DFT results

At the PBE0-D3(BJ)//ωB97X-D3(BJ) level, the electron-attachment-induced cleavage of vapor-phase SiF₃(OCH₂CF₃) into neutral SiF₂(OCH₂CF₃) and the atomic fluorine anion (remark: not checked against measurements) shows a 0 K thermochemical threshold energy of 3.50 eV.

According to RPBE//rev-vdW-DF2, the reaction SiH3OH* → SiH2OH* + H* on W(110) (remark: it probably has a faster way to split) has a barrier height from the adsorbed reactant to the transition state of 0.03 eV and an E_a,app (from the gas-phase reactant) of -2.16 eV.

According to BEEF-vdW on rescaled rev-vdW-DF2 geometries, Ru_Pd in the outermost atomic layer of Pd(111) (remark: the same calculation in rev-vdW-DF2 missed its lab check on pure metals; magnetic, but relaxed without spin) has a substitution energy of Ru for Pd relative to bulk Ru and bulk Pd of 1.05 eV and an impurity segregation energy, E(this site) − E(same site type 4.5 Å deep) of 0.45 eV.

At the HSE06 (relaxed in HSE06) level, F on O's site in amorphous In-Ga-Zn oxide (In:Ga:Zn = 1:2:1) (at an O site originally bonded to Ga at 1.82 Å, Ga at 1.90 Å, In at 2.20 Å) (remark: a learned potential made the glass; not checked against measurements; one site in one model) shows a reaction energy for filling the oxygen vacancy with ½F₂ (charge state 0 → +1, Fermi level at the CBM, negative if favorable) of -4.25 eV and a reaction energy for filling the oxygen vacancy with ½F₂ (charge state +2 → +1, Fermi level at the CBM, negative if favorable) of -4.31 eV.

At the DFT (r2SCAN) level, Au on Hf's site in monoclinic HfO2 (P21/c) (in its lowest form at each charge) (remark: not checked against measurements) shows a (-1/+1) level relative to the valence band maximum of 0.82 eV, a pressure coefficient of ε(+1/-1) − E_V of 12 meV/GPa and a linear pressure coefficient of E_CBM − ε(+1/-1) of -6 meV/GPa.

According to transition-state theory with Eckart tunneling on ωB97M-V//ωB97X-D3(BJ), the gas-phase reaction Hf(MeCp)2(CH3)2 + SiH3OH → Hf(OSiH3)(MeCp)2(CH3) + CH4 (second reactant: a molecular model of a lone silanol, in its smallest model; surface modeled: silica) (remark: not checked against measurements) has a high-pressure-limit log₁₀(reaction efficiency per collision) at 100 °C of -8.5, a high-pressure-limit log₁₀(reaction efficiency per collision) at 200 °C of -8.2, a high-pressure-limit log₁₀(reaction efficiency per collision) at 300 °C of -8.0 and a high-pressure-limit log₁₀(reaction efficiency per collision) at 400 °C of -7.8.

According to HSE06 (partly with r²SCAN force constants) + T-matrix, Cu on Al's site in alpha-Al2O3 (R-3c) (charge -2, Cu relaxed off the site) (remark: not checked against measurements; the defect's scattering is probably a little low; a weak resonance can come from the cell's size) has a resonance frequency for phonon scattering of 2.7 THz.

According to harmonic transition-state theory on r²SCAN+rVV10//rev-vdW-DF2, the reaction Mo((CH3)3CN)2Cl2* → Mo((CH3)3CN)Cl2* + (CH3)3CN* on Mo(110) (remark: the same calculation in rev-vdW-DF2 missed its lab check on barriers; a bond is so stretched that an adsorbate may be little more than its pieces; the barrier may be far too high, as the path may not begin at the reactant's lowest pose; it probably has a faster way to split; further bonds break past the saddle) has a log10 of the site-normalized backward rate constant in s⁻¹ at unit coverages, 300 °C of 1.4.